In1 Mg3 Pd4 (I4/mmm, #139) by r2SCAN -> minimum Mg–Pd interatomic distance 2.74 Å, minimum Pd–In interatomic distance 2.77 Å
Ba2SnTe2Se2 (P21/m) by r²SCAN+rVV10 -> first-order pressure coefficient of the electronic gap -128 meV/GPa, calculated volume deformation potential of the band gap aV 3.68 eV, calculated volume deformation potential of the minimum direct band gap 1.46 eV, bulk modulus (K) 28.7 GPa
Al1 Pd3 Y2 (P63/mmc, #194) by r2SCAN -> modulus of elasticity in shear 45.1 GPa, tensile modulus 120 GPa, Poisson's ratio ν 0.33, crystallographic density Dx 7.76 g/cm^3, bulk modulus (K) 116 GPa, A^U 1.4
LaNiIn2 (Cmcm) by r2SCAN -> V/N 22.7 A^3/atom
Al1 Pt2 Zn1 (P4/mmm, #123) by r2SCAN -> V/N 14.2 A^3/atom
Gd3ONTe2 (Pnma) by r2SCAN -> formation energy from the elements -2.28 eV/atom
Au2 Sc1 Sr1 (Fm-3m, #225) by r2SCAN -> Sr 4d partial density of states at the Fermi level per eV per Sr atom 0.64, Sc 3d partial density of states at the Fermi level per eV per Sc atom 1.33, Au 5d partial density of states at the Fermi level per eV per Au atom 0.11
Bi2 Cs3 La1 S6 (C2/m, #12) by r²SCAN+rVV10 -> average electron effective mass 0.81 m_e
Cd1 H2 I2 (I4/mcm, #140) by r²SCAN+rVV10 -> average partial charge on cadmium by Bader partitioning 0.84 e, average partial charge on hydrogen by Bader partitioning -0.01 e, average partial charge on iodine by Bader partitioning -0.41 e
Ba1 Na2 S4 Sn1 (I-42m, #121) by r²SCAN+rVV10 shifted to the HSE06 gap -> long-wavelength refractive index 2.11, ε∞ 4.45, index of refraction at 589 nm 2.20, long-wavelength Δn 0.001, birefringence at 589 nm 0.002, Abbe number 16
CsCl-type PrCd by r2SCAN -> average volume of praseodymium atoms by Bader partitioning 25.6 Å3, average volume of cadmium atoms by Bader partitioning 32.4 Å3
C1 Nb1 Sc1 Sn1 (P-3m1, #164) by r2SCAN -> calculated band gap Eg 0.00 eV
cubic CaSiO3 perovskite by r2SCAN -> modulus of elasticity in shear 171 GPa, tensile modulus 416 GPa, Poisson's ratio ν 0.22, crystallographic density Dx 4.24 g/cm^3, bulk modulus (K) 244 GPa, A^U 0.66 [experiment: density = 4.23 g/cm³ (perovskite, 298 K), bulk modulus = 246 GPa (perovskite, from high-pressure compression data, K0' = 4, not quenchable)]
C15H12ClF2N3O3 (P-1, #2) by r²SCAN+rVV10 -> average electron effective mass 8.70 m_e
CrZrTi2S6 (R3) by r2SCAN -> modulus of elasticity in shear 49.1 GPa, tensile modulus 125 GPa, Poisson's ratio ν 0.27, crystallographic density Dx 3.81 g/cm^3, bulk modulus (K) 88.9 GPa, A^U 0.26
La3Bi2S (P-3m1) by r²SCAN+rVV10 -> unscreened Drude plasma energy 2.67 eV, minimum unscreened plasma energy over polarizations 2.07 eV, energy of the lowest-lying plasmon 11.16 eV, interband absorption onset energy 0.34 eV, total solar absorptance of an opaque surface 64 %, visible light transmittance of a 10 nm film 41 %